{"compound": "WRu3", "space_group": "I4/mmm, #139", "method": "HSE06", "remark": "doubtful: it includes the strain energy of another functional's geometry", "energy of formation [eV per atom]": -0.01}
{"compound": "D019 WIr3", "space_group": "P63/mmc", "method": "r2SCAN-L", "remark": "doubtful: it includes the strain energy of another functional's geometry", "energy of formation [eV per atom]": -0.32}
{"compound": "SrCa2Au", "space_group": "P4mm, #99", "method": "r2SCAN+SOC", "remark": "doubtful: it includes the strain energy of another functional's geometry", "energy of formation [eV per atom]": -0.42}
{"compound": "IrNi5Zn4", "space_group": "P4/mmm, #123", "method": "PET-OMat-S (machine-learned potential)", "energy of formation [eV per atom]": -0.19}
{"compound": "Co3NiAu2Cu2N2", "space_group": "Fmmm, #69", "method": "PBEsol", "energy of formation [eV per atom]": -0.01}
{"compound": "Zn2SnGeW2O12", "space_group": "P-3, #147", "method": "r2SCAN", "energy of formation [eV per atom]": -1.92}
{"compound": "BaPtZn3", "space_group": "Cmc2_1, #36", "method": "MACE-MPA-0 (machine-learned potential)", "energy of formation [eV per atom]": -0.41}
{"compound": "Ba4SnP", "space_group": "P4/mmm, #123", "method": "MACE-MPA-0 (machine-learned potential)", "energy of formation [eV per atom]": -0.66}
{"compound": "PdFe6", "space_group": "C2/m, #12", "method": "PBEsol", "energy of formation [eV per atom]": 0.05}
{"compound": "Rb2WClI3Br2", "space_group": "Cm, #8", "method": "mBEEF", "energy of formation [eV per atom]": -1.06}
{"compound": "MoVC2", "space_group": "P-3m1", "method": "HSE06", "remark": "doubtful: it includes the strain energy of another functional's geometry", "energy of formation [eV per atom]": -0.09}
{"compound": "W2ReMoSn2", "space_group": "Cmcm, #63", "method": "HSE06", "remark": "doubtful: it includes the strain energy of another functional's geometry", "energy of formation [eV per atom]": 0.05}